Calculated properties

Pt6GeSi2 (space group Fmmm, No. 69) was studied in DFT-PBEsol, where its formation energy equals -0.61 eV/atom. Within DFT (r2SCAN), Ba3Ti2O7 (space group Imm2, No. 44) (biaxially strained by -2% in the (010) plane) is found to have an energy relative to the unstrained cell of 8.893 meV/atom and a mean in-plane stress, positive in tension of -5.093 GPa. GdCuO2 (space group P6_3/mmc, No. 194) was studied in SevenNet-l3i5 (machine-learned potential), where its shear modulus (Hill average) equals 29.51 GPa, its Young's modulus (Hill average) equals 81.31 GPa, its elastic constant C11 equals 152.0 GPa, its elastic constant C12 equals 62.70 GPa, its elastic constant C13 equals 87.43 GPa and its elastic constant C33 equals 269.5 GPa. TaPd6Al (space group P4/mmm) (+1% uniaxial strain along [001]) was studied in hybrid DFT (HSE06), where its calculated band gap equals 0.00 eV.